Computed values

compound, space group, system, functional, density of states within about 0.2 eV of the Fermi level [states/eV per atom]
K₃Sb₂, "C2/c, monoclinic", "(110) face, film 12.9 angstroms in thickness", PBEsol, 0.686